Simulation summary

1. SrCa$_{2}$Ni$_{9}$ [R$\bar{3}$m]: SOGGA11 density of states within about 0.4 eV of the Fermi energy 1.227 states/eV per atom, degree of spin polarisation around E$_{F}$ -22.17 %, maximum local spin moment 0.310 μ_B
2. TaRh$_{6}$Pt$_{5}$ [Cmmm], (010) surface, 5.8 Å thick film: DFT (r2SCAN) density of states within about 0.2 eV of the Fermi energy 1.387 states/eV per atom
3. HfPtNi$_{4}$ [F$\bar{4}$3m]: DFT (r2SCAN) density of states within about 0.4 eV of the Fermi energy 1.012 states/eV per atom
4. PdAuSnSb, (11-20) film, about 8 Å thick, with Si for the outermost Sn: hybrid DFT (HSE06) calculated electronic band gap 0.0 eV
5. LaRhNiSnAs [P4/nmm], (100) surface, 4.3 Å thick film: vdW-DF-cx density of states within about 0.2 eV of the Fermi energy 0.708 states/eV per atom
6. MgHgZnTe3 [Cm], (010) surface, 8.9 Å film: r²SCAN+D4 electron affinity χ 3.6 eV
7. Ta$_{3}$W$_{4}$ [I4/mmm], neutral Ta vacancy (8-fold site), in the tantalum-rich limit, using a cell of 35 atoms: r²SCAN+SOC (remark: doubtful: it includes the strain energy of another functional's geometry) energy of formation 5.2 eV
8. YMnNi$_{4}$ [F$\bar{4}$3m], La-for-Y substitution, 1/4 substitution: DFT (r2SCAN) density of states within about 0.4 eV of the Fermi energy 0.711 states/eV per atom, degree of spin polarisation around E$_{F}$ -50.43 %, net spin magnetic moment per cell 22.57 μ_B, maximum local spin moment 4.144 μ_B